DFT results

Task: estimate the HSE06 ΔSCF result for an O atom (bonded to 2 Si at 1.62 to 1.66 Å with an angle of 129°; 5.2 Å from the defect's centre; 0.8 Å into the amorphous SiO2 from the interface) at interstitial H (charge 0; spin moment 1 μB; 0.9 Å into the amorphous SiO2 from the interface) in a stack of SiO2 on (001)-oriented Si0.75Ge0.25 strained to match the silicon lattice (remark: atoms' shifts narrowly missed their lab check; one small model of the interface; the alloy is an ordered stand-in; the mean of any spin-split line).
Answer: core-level O 1s binding-energy shift (relative to the mean line inside the amorphous SiO2 without the defect) -1.17 eV

Task: estimate the LAK ΔSCF on r2SCAN geometries result for an O atom (neighbours Ga at 1.86 Å (which has 4 O), Ga at 1.86 Å (4 O), Ga at 2.08 Å (5 O), Zn at 2.38 Å (4 O); 3.11 Å from the defect) at an O vacancy holding one H (charge -1; as H on metal; the missing O was bonded to 1 In, 1 Ga and 1 Zn; nearest metals Zn at 2.2 Å, Ga at 2.2 Å, In at 2.5 Å, Ga at 2.8 Å and Zn at 3.1 Å) in amorphous In-Ga-Zn-O (In:Ga:Zn = 1:4:1) (remark: not checked against measurements; a learned potential made the glass; it may ionize in a larger cell; metals trap two of the electrons, and in HSE06 such forms are almost never as stable as charge +1; without the cell's charged background, about 0.2 eV higher per unit of positive charge).
Answer: core-level O 1s binding-energy shift (relative to its element's mean in the defect-free film) 0.47 eV

Task: estimate the r2SCAN ΔSCF on HSE06 geometries result for an O atom (bonded to 1 H at 0.97 Å and 3 Hf at 2.18 to 2.33 Å; bonded to the added H; 3.2 Å into the amorphous HfO2 from the interface) at interstitial H (charge +1; 4.0 Å into the amorphous HfO2 from the interface) in a stack of a-HfO2/a-SiO2 stack (remark: atoms' shifts narrowly missed their lab check; one small model of the interface; includes a wider rearrangement of the stack).
Answer: core-level O 1s binding-energy shift (relative to the mean line inside the amorphous HfO2 without the defect) 2.20 eV

Q: What does r2SCAN ΔSCF give for a Re substitutional on Ga in beta-Ga2O3 (space group #12) (charge +4, on the Ga site with 4 O at 1.84 to 1.87 Å, atom: O with 1 Re at 1.75 Å, 1.7 Å from the defect) (remark: such values missed their lab check; less sure, as charge may have moved towards the hole)?
A: The core-level O 1s binding-energy shift (relative to the same site in the perfect crystal) is 3.14 eV, the core-level O 1s binding-energy shift (relative to the mean over O's sites in the perfect crystal) is 2.91 eV and the final-state (screening) part of the O 1s shift (relative to the same site in the perfect crystal) is -0.91 eV.

Q: What does LAK ΔSCF on r2SCAN geometries give for an O atom (of a hydroxyl; neighbours In at 2.24 Å (which has 6 O), In at 2.42 Å (5 O), In at 2.51 Å (5 O); H at 0.971 Å; 0.97 Å from the defect) at an O vacancy holding two H (charge +2; as one H on metal and a hydroxyl; the missing O was bonded to 3 In; nearest metals In at 2.0 Å, In at 2.3 Å, In at 2.7 Å, Zn at 2.8 Å and In at 3.5 Å) in amorphous InZnO_x (In/Zn = 5/1) (remark: a learned potential made the glass; without the cell's charged background, about 0.2 eV higher per unit of positive charge)?
A: The core-level O 1s binding-energy shift (relative to its element's mean in the defect-free film) is 1.84 eV.

Q: What does PBEsol ΔSCF on r2SCAN geometries give for a Sc substitutional on Hf neighboring a Cu interstitial in monoclinic HfO2 (charge +2, atom: O with 1 Cu at 1.82 Å, 2 Hf at 2.16 to 2.22 Å and 1 Sc at 2.23 Å, 1.8 Å from the defect) (remark: such values missed their lab check; less sure, as charge may have moved towards the hole)?
A: The core-level O 1s binding-energy shift (relative to the same site in the perfect crystal) is 0.99 eV and the core-level O 1s binding-energy shift (relative to the mean over O's sites in the perfect crystal) is 0.75 eV.

Q: What does r2SCAN ΔSCF on r2SCAN+rVV10 geometries give for an O atom (bonded to H and O, and to Ga of the surface) of intact adsorbed H2O2 on clean In0.5Ga0.5As(110) (θ = 0.69 nm⁻²) (remark: not checked against measurements; the alloy is an ordered stand-in; at best metastable, as a reacted form is lower; less sure, as electrons probably drifted into a level that the hole pulls down)?
A: The core-level O 1s binding-energy shift (relative to O bonded to H and O in gaseous H2O2) is -2.24 eV and the final-state (screening) part of the O 1s shift (relative to O bonded to H and O in gaseous H2O2) is -3.75 eV.

Q: What does HSE06 ΔSCF on r2SCAN geometries give for a C substitutional on Al neighboring a Hf substitutional on Al in α-Al2O3 (charge +2, atom: O with 1 C at 1.30 Å and 1 Al at 2.01 Å, 1.3 Å from the defect) (remark: such values missed their lab check)?
A: The core-level O 1s binding-energy shift (relative to the perfect crystal) is 3.15 eV.

Q: What does HSE06 ΔSCF on r2SCAN geometries give for an O atom (neighbours In at 2.05 Å (which has 7 O), In at 2.09 Å (5 O), Ga at 2.11 Å (5 O), In at 2.14 Å (5 O); 2.52 Å from the defect) at interstitial H (charge -1; as H on metal; nearest metals Ga at 1.6 Å, In at 2.1 Å, In at 2.6 Å, In at 3.2 Å and In at 3.5 Å) in amorphous In-Ga oxide (In:Ga = 2:1) (remark: not checked against measurements; a learned potential made the glass; usually not the lowest form at this charge; without the cell's charged background, about 0.2 eV higher per unit of positive charge)?
A: The core-level O 1s binding-energy shift (relative to its element's mean in the defect-free film) is -0.10 eV.

Q: What does HSE06 ΔSCF on r2SCAN geometries give for an O atom (of a hydroxyl; neighbours Ga at 1.94 Å (which has 4 O), In at 2.29 Å (5 O), In at 2.35 Å (6 O); H at 0.978 Å; 0.98 Å from the defect) at interstitial H (charge +1; as a hydroxyl; nearest metals Ga at 2.4 Å, In at 2.6 Å, In at 2.7 Å, In at 3.4 Å and In at 3.6 Å) in amorphous InGaO_x (In/Ga = 3/1) (remark: a learned potential made the glass; without the cell's charged background, about 0.2 eV higher per unit of positive charge)?
A: The core-level O 1s binding-energy shift (relative to its element's mean in the defect-free film) is 2.85 eV.

Task: estimate the PBEsol ΔSCF on HSE06+D3(BJ) geometries result for an O atom (bonded to 2 Al at 1.71 to 1.72 Å with an angle of 116°; 0.0 Å from the defect's centre; 1.1 Å into the amorphous Al2O3 from the interface) at an O dangling bond (backed by two Al) (charge -1; 1.1 Å into the amorphous Al2O3 from the interface) in a stack of non-crystalline Al2O3 on top of a single MoS2 monolayer (remark: atoms' shifts narrowly missed their lab check; one small model of the interface; includes a wider rearrangement of the stack; not converged with the cell's size).
Answer: core-level O 1s binding-energy shift (relative to the same atom without the defect) -2.68 eV and initial-state part of the O 1s shift (relative to the same atom without the defect) -2.14 eV

Task: estimate the r2SCAN ΔSCF on HSE06 geometries result for an O atom (bonded to 2 Si at 1.70 to 1.75 Å, 1 Zr at 2.33 Å and 1 Hf at 2.59 Å; 2.3 Å from the defect's centre; 0.2 Å into the amorphous SiO2 from the interface) at an O vacancy (charge 0; 0.4 Å into the orthorhombic Hf0.5Zr0.5O2 from the interface) in a stack of orthorhombic Hf0.5Zr0.5O2(100) film on an amorphous SiO2 substrate (remark: atoms' shifts narrowly missed their lab check; one small model of the interface; the alloy is an ordered stand-in).
Answer: core-level O 1s binding-energy shift (relative to the same atom without the defect) -0.47 eV

Q: What does r2SCAN ΔSCF give for the O atom (of those within 4 Å) whose 1s level changes most at an O vacancy (charge +2) in amorphous In-Ga-Zn-O (In:Ga:Zn = 2:1:1) (remark: not checked against measurements; a learned potential made the glass; without the cell's charged background, about 0.2 eV higher per unit of positive charge; some sites aren't minima in HSE06; some sites include a lasting rearrangement of the glass)?
A: The core-level O 1s binding-energy shift (relative to its element's mean in the defect-free film, mean over 34 sites) is 0.39 eV, the core-level O 1s binding-energy shift (relative to its element's mean in the defect-free film, lowest of 34 sites) is -1.02 eV, the core-level O 1s binding-energy shift (relative to its element's mean in the defect-free film, highest of 34 sites) is 1.11 eV, the core-level O 1s binding-energy shift (relative to its element's mean in the defect-free film, mean over the 4 sites where it's bonded to 2 In and 1 Ga) is 0.38 eV and the core-level O 1s binding-energy shift (relative to its element's mean in the defect-free film, mean over the 4 sites where it's bonded to 2 In, 1 Ga and 1 Zn) is 0.58 eV.

Task: estimate the r2SCAN ΔSCF on r2SCAN+rVV10 geometries result for an O atom (bonded to 2 Ta of the surface) of adsorbed atomic O on bare cubic TaN(100), distorted (coverage 0.65 per nm²) (remark: not checked against measurements; the thin slab distorts; the surface is metastable, as it has a lower form; a lower magnetic state wasn't used; the slab is probably too thin, so it may be 0.4 eV off; a bond of the surface opens).
Answer: core-level O 1s binding-energy shift (relative to O bonded to 2 H in gaseous H2O, after adding the adsorbate-free surface's work function) -6.19 eV, initial-state part of the O 1s shift (relative to O bonded to 2 H in gaseous H2O, after adding the adsorbate-free surface's work function) -0.72 eV and final-state (screening) part of the O 1s shift (relative to O bonded to 2 H in gaseous H2O, after adding the adsorbate-free surface's work function) -5.47 eV

Task: estimate the r2SCAN ΔSCF on r2SCAN+rVV10 geometries result for an O atom (in C6H13O3V; bonded to C and V; accepting an H bond from O) of the adsorbed product of the step O-VO(OiPr)2* + H → O-VO(OiPr)(OCMe2)* + H2 (earlier: VO(OiPr)3 binds at O-H and loses OiPr as iPrOH) on α-cristobalite SiO2 (101) with silanol number αOH = 4.9 nm⁻² (single silanols) (θ = 0.61 nm⁻²) (remark: not checked against measurements; the product may have lower forms).
Answer: core-level O 1s binding-energy shift (relative to O bonded to C and V in gaseous VO(OiPr)3) -0.56 eV, initial-state part of the O 1s shift (relative to O bonded to C and V in gaseous VO(OiPr)3) -0.14 eV and final-state (screening) part of the O 1s shift (relative to O bonded to C and V in gaseous VO(OiPr)3) -0.42 eV

Q: What does HSE06 ΔSCF on r2SCAN geometries give for Ga on Zr's site next to Ga on Zr's site in monoclinic ZrO2 (space group P21/c) (charge 0, atom: O with 1 O at 1.50 Å, 1 Ga at 1.91 Å and 1 Zr at 2.78 Å, 1.9 Å from the defect) (remark: such values missed their lab check)?
A: The core-level O 1s binding-energy shift (relative to the same site in the perfect crystal) is 2.45 eV and the core-level O 1s binding-energy shift (relative to the mean over O's sites in the perfect crystal) is 2.20 eV.

Task: estimate the r2SCAN ΔSCF on HSE06 geometries result for an O atom (bonded to 1 Si at 1.66 Å and 2 Hf at 2.14 to 2.44 Å; 1.7 Å from the defect's centre; 0.4 Å into the amorphous HfO2 from the SiO2/HfO2 interface nearest the channel's upper face) at an O vacancy (charge 0; 0.1 Å into the amorphous HfO2 from the SiO2/HfO2 interface nearest the channel's upper face) in a stack of HfO2/SiO2 (IL)/Si(001) (remark: atoms' shifts narrowly missed their lab check; one small model of the interface; includes a wider rearrangement of the stack; atoms move off their sites; a final state kept from drawing electrons into an empty level).
Answer: core-level O 1s binding-energy shift (relative to the same atom without the defect) 0.30 eV

Task: estimate the HSE06 ΔSCF on r2SCAN geometries result for a Sr substitutional on Hf neighboring a missing O atom in ordered Hf0.5Zr0.5O2 (space group #7) (polar orthorhombic phase, Hf and Zr in alternate (001) planes, charge -2, on the O site with 2 Hf at 2.04 to 2.13 Å and 1 Zr at 2.17 Å, atom: O with 2 Zr at 2.08 to 2.22 Å, 1 Hf at 2.12 Å and 1 Sr at 2.52 Å, 2.5 Å from the defect) (remark: such values missed their lab check).
Answer: core-level O 1s binding-energy shift (relative to the same site in the perfect crystal) -0.84 eV and core-level O 1s binding-energy shift (relative to the mean over O's sites in the perfect crystal) -0.59 eV

Task: estimate the HSE06 ΔSCF result for an O atom (bonded to 1 Al at 1.76 Å and 2 Zr at 2.00 to 2.39 Å; 2.1 Å from the defect's centre; 0.4 Å into the amorphous ZrO2 from the interface) at an O vacancy (charge +1; spin moment 1 μB; 0.5 Å into the amorphous Al2O3 from the interface) in a stack of a-ZrO2/a-Al2O3 stack (remark: atoms' shifts narrowly missed their lab check; one small model of the interface; the mean of any spin-split line).
Answer: core-level O 1s binding-energy shift (relative to the same atom without the defect) 0.26 eV

Q: What does HSE06 ΔSCF on r2SCAN geometries give for an O atom (of a hydroxyl; neighbours In at 2.16 Å (which has 6 O), In at 2.23 Å (5 O), In at 2.51 Å (6 O); H at 0.988 Å; 0.99 Å from the defect) at interstitial H (charge +1; as a hydroxyl; nearest metals Ga at 2.6 Å, In at 2.6 Å, In at 2.8 Å, In at 3.0 Å and In at 3.3 Å) in amorphous In-Ga-Zn-O (In:Ga:Zn = 4:1:1) (remark: a learned potential made the glass; the structure isn't a minimum in HSE06; includes a lasting rearrangement of the glass; without the cell's charged background, about 0.2 eV higher per unit of positive charge)?
A: The core-level O 1s binding-energy shift (relative to its element's mean in the defect-free film) is 1.32 eV.

Q: What does PBEsol ΔSCF on r2SCAN geometries give for a Si substitutional on La neighboring a missing O atom in A-La2O3 (charge +3, on the O site with 6 La at 2.73 Å and the O site with 4 La at 2.37 to 2.45 Å, atom: O with 1 Si at 1.68 Å and 3 La at 2.45 to 2.51 Å, 1.7 Å from the defect) (remark: such values missed their lab check)?
A: The core-level O 1s binding-energy shift (relative to the same site in the perfect crystal) is 1.49 eV and the core-level O 1s binding-energy shift (relative to the mean over O's sites in the perfect crystal) is 1.62 eV.

Q: What does r2SCAN ΔSCF on HSE06 geometries give for an O atom (bonded to 2 Si at 1.60 to 1.69 Å with an angle of 115°; 2.3 Å from the defect's centre; 2.8 Å into the amorphous SiO2 from the interface at the Si face (0001) of 4H-SiC) at interstitial H (charge -1; 3.1 Å into the amorphous SiO2 from the interface at the Si face (0001) of 4H-SiC) in a stack of nitrided SiO2 on the 4H-SiC{0001} faces (remark: atoms' shifts narrowly missed their lab check; one small model of the interface)?
A: The core-level O 1s binding-energy shift (relative to the mean line inside the amorphous SiO2 without the defect) is -2.17 eV.

Q: What does r2SCAN ΔSCF give for an added O atom (bonded to 2 Zr at 2.04 to 2.06 Å and 1 W at 2.07 Å; 1.9 Å into the orthorhombic Hf0.5Zr0.5O2 from the electrode's outer plane that the polarization points towards) at interstitial O (1.9 Å into the orthorhombic Hf0.5Zr0.5O2 from the electrode's outer plane that the polarization points towards) in a stack of orthorhombic Hf0.5Zr0.5O2 between W(001) electrodes with 6.0 more O per nm² (remark: atoms' shifts narrowly missed their lab check; one small model of the interface; the stack has a lower, rebuilt form; includes a wider rearrangement of the stack; the shift's zero is unsure by a few tenths of an eV)?
A: The core-level O 1s binding-energy shift (relative to the mean line 3 to 5.5 Å from the metal in the orthorhombic Hf0.5Zr0.5O2 without the defect) is -0.56 eV.

Task: estimate the r2SCAN ΔSCF result for an O atom (of a hydroxyl; neighbours Zn at 1.97 Å (which has 4 O), Zn at 2.19 Å (5 O); H at 0.976 Å; 0.98 Å from the defect) at interstitial H (charge -1; as a hydroxyl; nearest metals Zn at 2.4 Å, Zn at 2.5 Å, Zn at 2.5 Å, Zn at 2.5 Å and In at 3.1 Å) in amorphous InZnO_x (In/Zn = 1/2) (remark: a learned potential made the glass; it may ionize in a larger cell; metals trap two of the electrons, and in HSE06 such forms are almost never as stable as charge +1; includes a lasting rearrangement of the glass; without the cell's charged background, about 0.2 eV higher per unit of positive charge).
Answer: core-level O 1s binding-energy shift (relative to its element's mean in the defect-free film) 0.55 eV